Computed values

* monoclinic IGZO (InGaZnO4) (space group P2/m), interstitial O (O_i), cation-ordered structure, total magnetic moment 1 μB for q = -1 and 0 μB for q = -2: r2SCAN meta-GGA (remark: one charge is never the lowest (negative U); from an extrapolated curve; such barriers missed their lab check, and real ones can be far lower) classical activation energy for hole capture at charge -2, from the CC diagram 0.15 eV
* a-SiO2 slab with 4.1 surface OH per nm², reaction C5H13O3Si* + H* → C5H14O3Si at a full inhibitor layer of trimethoxy(propyl)silane (bound by Si(nPr)(OMe)3 + H* → SiC5H13O2* + CH4O; 2.8 per nm²), slab cell with a surface area of 1.45 nm²: r2SCAN+rVV10 (remark: one patch of a glass that a learned potential made; the slab has a lower form) dTS(H–O) of the bond formed in the reaction 1.07 Å, dTS(O–Si) of the bond formed in the reaction 2.01 Å, O–H separation at the saddle point for the bond that breaks 1.38 Å, O–Si separation at the saddle point for the bond that breaks 1.81 Å, lower bound on the imaginary frequency of the transition state 318 cm⁻¹